Computed values

- N/Ti-terminated TiN(100) with adsorbed Ti(C6H6)(NH3): rev-vdW-DF2 adsorbate Ti–N bond length 2.31 angstrom